Simulation summary

## intermetallic Sc2Au2Zn3 (C2/m), neutral Zn self-interstitial (Zn_i), 28-atom host supercell, chemical potentials taken from the elemental phases
r²SCAN-L results
remark: doubtful: it includes the strain energy of another functional's geometry
formation energy E_f: 0.77 eV

## intermetallic Zr3Ti3Au2 (Pmm2), neutral vacancy on the Au sublattice (V_Au) (site 1 of 2), 32-atom host supercell, chemical potentials taken from the elemental phases
BEEF-vdW results
remark: doubtful: it includes the strain energy of another functional's geometry
formation energy E_f: 3.91 eV

## tin germanide (Sn7Ge9) (P3m1), neutral vacancy on the Ge sublattice (V_Ge) (site 9 of 9), in the germanium-rich limit, using a cell of 48 atoms
DFT-r2SCAN results
remark: doubtful
formation energy E_f: 1.59 eV

## intermetallic CoCu2Al3 (P3m1), neutral vacancy on the Al sublattice (V_Al) (next to 9 Al and 3 Cu), 54-atom host supercell, chemical potentials taken from the elemental phases
MACE-MPA-0 (machine-learned potential) results
formation energy E_f: 0.73 eV

## intermetallic MgNbRuIr (F-43m), neutral vacancy on the Ru sublattice (V_Ru), 32-atom host supercell, chemical potentials taken from the elemental phases
DFT-HSE06 results
remark: doubtful: it includes the strain energy of another functional's geometry
formation energy E_f: 2.35 eV

## rubidium copper trichloride (C2/c), neutral vacancy on the Cu sublattice (V_Cu) (site 1 of 2), 40-atom host supercell, chemical potentials taken from the elemental phases
r²SCAN+D3(BJ) results
formation energy E_f: 2.57 eV

## sodium lithium manganese sulfide (NaLiMnS2) (P1), neutral Li-on-Na antisite defect (Li_Na), 30-atom host supercell, chemical potentials taken from the elemental phases
DFT-PBEsol results
remark: doubtful: it relaxed to a cell whose proportions differ from the given one's by over 8%
formation energy E_f: -0.03 eV

## intermetallic Ca2Cu4ZnGa3 (P-4m2), neutral Cu-on-Ga antisite defect (Cu_Ga) (5-fold site), 30-atom host supercell, chemical potentials taken from the elemental phases
r²SCAN+D4 results
remark: doubtful: it includes the strain energy of another functional's geometry
formation energy E_f: 1.12 eV

## platinum bismuth selenide (PtBi2Se) (R-3m), neutral vacancy on the Bi sublattice (V_Bi), 28-atom host supercell, chemical potentials taken from the elemental phases
PET-OMat-S (machine-learned potential) results
formation energy E_f: 1.57 eV

## Ti2AlN (R3m), neutral Al interstitial, 28-atom cell, from the pure elements
DFT-r2SCAN results
remark: doubtful: the cell, or its vacuum, may be too small for this result
formation energy E_f: 1.72 eV

## Pb5SSe3Te (I4mm), neutral H interstitial (H_i), 30-atom host supercell, chemical potentials taken from the elemental phases
DFT-PBEsol results
formation energy E_f: 1.52 eV

## intermetallic WMo3Ru12 (P-6m2), neutral vacancy on the Ru sublattice (V_Ru) (next to 3 Mo, 8 Ru and 1 W), 48-atom host supercell, chemical potentials taken from the elemental phases
DFT-HSE06 results
remark: doubtful: it includes the strain energy of another functional's geometry
formation energy E_f: 3.06 eV

## intermetallic La2PdZn4Ga3 (P-4m2), neutral vacancy on the La sublattice (V_La), 30-atom host supercell, chemical potentials taken from the elemental phases
DFT-PBEsol results
formation energy E_f: 4.06 eV

## molybdenum carbide (Mo4C3) (R3m), neutral vacancy on the Mo sublattice (V_Mo) (site 1 of 4), in the molybdenum-rich limit, using a cell of 28 atoms
PET-OMAD-S (machine-learned potential) results
formation energy E_f: 2.52 eV

## Ga3AsSb2 (Pmm2), neutral As interstitial, 24-atom cell, from the pure elements
OFR2 results
remark: doubtful: it includes the strain energy of another functional's geometry
formation energy E_f: 2.05 eV

## EuCuSb (P63/mmc), neutral Sb interstitial, 24-atom cell, from the pure elements
DFT-HSE06 results
remark: doubtful: it includes the strain energy of another functional's geometry
formation energy E_f: 4.03 eV

## Bi4SeS2 (R-3m), neutral Se vacancy, 28-atom cell, from the pure elements
r²SCAN+D4 results
remark: doubtful: it includes the strain energy of another functional's geometry
formation energy E_f: 2.43 eV

## TiZnGa (P-6m2), neutral Ga-on-Ti antisite, 36-atom cell, from the pure elements
MACE-MPA-0 (machine-learned potential) results
formation energy E_f: 1.40 eV

## W3MoSe2Te6 (P-6m2), neutral Se-on-Te antisite defect (Se_Te) (site 1 of 3), 36-atom host supercell, chemical potentials taken from the elemental phases
rev-vdW-DF2 results
remark: doubtful: it includes the strain energy of another functional's geometry
formation energy E_f: -0.91 eV

## Ta5Mo (P4/mmm), neutral O interstitial, 24-atom cell, Mo-rich
mBEEF results
remark: doubtful: it includes the strain energy of another functional's geometry
formation energy E_f: -3.10 eV

## Ta3Bi2S6 (P63/mcm), neutral He interstitial, 44-atom cell, from the pure elements
DFT-HSE06 results
remark: doubtful: it includes the strain energy of another functional's geometry
formation energy E_f: 0.31 eV

## scandium nickel aluminum oxide (ScNiAlO4) (Imma), neutral vacancy on the Sc sublattice (V_Sc), 28-atom host supercell, chemical potentials taken from the elemental phases
N12 results
remark: not the ground state; doubtful: it includes the strain energy of another functional's geometry
formation energy E_f: 10.60 eV

## Au4GeP10 (R3m), neutral P-on-Au antisite defect (P_Au) (4-fold site), 30-atom host supercell, chemical potentials taken from the elemental phases
DFT-r2SCAN results
formation energy E_f: 3.46 eV

## Ti4As3 (I-43d), neutral Ti vacancy, 28-atom cell, As-rich
DFT-PBEsol results
formation energy E_f: -0.07 eV